Computed values

(100) RhSnY2 surface (P21/m), 11.6 Å film / HSE06 (remark: doubtful: it includes the strain energy of another functional's geometry) / surface energy: 1.1 J/m^2
Al4N4NaTi7 (Aem2), far pair / r2SCAN (remark: doubtful) / energy change ΔE on forming the pair from isolated defects: -0.173 eV
wolframite-type ScTaO4 (P2/c), Br substituting for O (next to 2 Sc and 1 Ta), 1 in 16 / r2SCAN+D3(BJ) (remark: doubtful: it includes the strain energy of another functional's geometry) / energy of substitution: 6.2 eV
Zr2AuAg (I4/mmm) / PBEsol / lowest q = 0 optical phonon frequency ν_opt (minus sign if imaginary): 95.60 cm⁻¹
SrMg2Rh (Cmcm), (001) surface, 16.0 Å film / r2SCAN+SOC / surface energy: 0.8 J/m^2
(110) CaSr8 surface (I4/mmm), 17.6 Å film / r2SCAN+rVV10 / surface energy: 0.4 J/m^2
AgCNO (P21/m), Se_O center, 1 in 8 / DD-PBE0 / calculated widest band gap in the vicinity of the Fermi level: 4.928 eV / calculated E_LUMO − E_HOMO: 4.928 eV
(11-20) FePd3 surface (R-3m), 8.2 Å film / PBEsol / electron work function: 4.7 eV
YSc2Pd3 (P4/mmm) / PBEsol / V/N: 19 Å³/atom
diindium tritelluride (In2Te3) (R-3c) / OFR2 (remark: doubtful: it includes the strain energy of another functional's geometry) / enthalpy of formation: -0.3 eV atom⁻¹ [experimental value: In2Te3 (β, F-43m): formation enthalpy -0.412 eV/atom]
CaO4Ti2 (Cmcm) / rev-vdW-DF2 / density of states within about 0.4 eV of the Fermi energy: 0.428 states/eV per atom
CoPd7 (Fm-3m) / HSE06 / density of states within about 0.4 eV of the Fermi energy: 0.482 states/eV per atom / spin polarization near EF: -64.05 % / maximum site-projected spin moment: 2.591 μ_B
zinc tantalate (ZnTa2O6) (Imm2), (100) surface plane, 8.4 Å film / PBEsol / EA: 3.7 eV
FeGa5Ta (P4/mmm) / rSCAN / density of states within about 0.4 eV of the Fermi energy: 0.474 states/eV per atom
Au8CuGe2 (C2/m), Cu_Ge[0] center, 33-atom cell / r2SCAN+SOC / density of states within about 0.4 eV of the Fermi energy: 0.290 states/eV per atom
ordered Ta0.5Nb0.5W (Fm-3m), W_Ta[0] center, 32-atom cell, from the pure elements / r2SCAN / formation energy: -0.1 eV
3R-copper(I) aluminate, Sb_Cu center, 1 in 13 / PBEsol / net spin magnetization integrated over the cell: 2 μ_B / maximum site-projected spin moment: 0.181 μ_B
Sc3HfPd4 (R-3m) / HSE06 (remark: doubtful: it includes the strain energy of another functional's geometry) / enthalpy of formation: -1.0 eV atom⁻¹
CdSe3Zn2 (P3m1), Al_Zn center (site 1 of 2), 1 in 8 / LDA (remark: doubtful: it includes the strain energy of another functional's geometry) / energy of substitution: 0.6 eV
IrCoGe2 (Fm-3m), (110) surface, 6.3 Å film / LDA / density of states within about 0.2 eV of the Fermi energy: 0.821 states/eV per atom / spin polarization near EF: -3.52 % / maximum site-projected spin moment: 0.286 μ_B
ZnAlAsSe (R3m), (11-20) surface, 6.0 Å film / HSE06 / mean nearest-neighbour distance: 2.407 Å / extent of the slab's atomic coordinates along the surface normal: 4.473 Å / shortest nearest-neighbor distance: 2.369 Å
orthorhombic indium(II) sulfide / PET-MAD-S 1.6+D3(BJ) (machine-learned potential) / Voigt–Reuss–Hill shear modulus: 21.55 GPa / E_Hill: 53.56 GPa / Poisson's ratio (Voigt–Reuss–Hill average): 0.242 / polycrystalline P-wave velocity: 3.522 km/s / polycrystalline transverse sound velocity: 2.053 km/s / Debye temperature from elastic constants: 235.6 K
Fe6GeMn3Si2 (Immm) / PBEsol / V/N: 11 Å³/atom
Ga2AlAsSe3 (Cm), (010) surface, 5.8 Å film / HSE12 (remark: doubtful: the cell's symmetry or starting geometry may have kept it from a lower structure) / EA: 4.1 eV
AlCuMo3Nb3 (R3), Au_Cu center, 1 in 4 / PBEsol / energy of substitution: -0.7 eV
V3Mo2 (R-3m), neutral V vacancy (next to 7 Mo and 7 V), 35-atom cell / PBEsol / density of states within about 0.4 eV of the Fermi energy: 0.956 states/eV per atom
(11-20) AgAs2AuCa2 surface (P-6m2), 4.4 Å film / MS0 / calculated smallest direct gap: 0.799 eV
B<sub>6</sub>C (#166), zinc dopant on a boron site (next to 1 C), 1 in 48 / SCAN+rVV10 (remark: doubtful: it includes the strain energy of another functional's geometry) / energy of substitution: 3.8 eV
ordered Mg0.75Hg0.25S (Cmmm) / SCAN0 / calculated widest band gap in the vicinity of the Fermi level: 1.956 eV / calculated E_LUMO − E_HOMO: 1.956 eV
(10-10) PRuTi surface (P-62m), 16.1 Å film / r2SCAN+SOC / electron work function: 3.9 eV
tantalum(IV) sulfide (TaS2) (R-3m), Ge_S center (site 1 of 2), 6.25% Ge / rVV10 / density of states within about 0.4 eV of the Fermi energy: 0.494 states/eV per atom
(11-20) AsScTeY surface (R3m), 6.0 Å film / PBEsol / surface energy: 1.2 J/m^2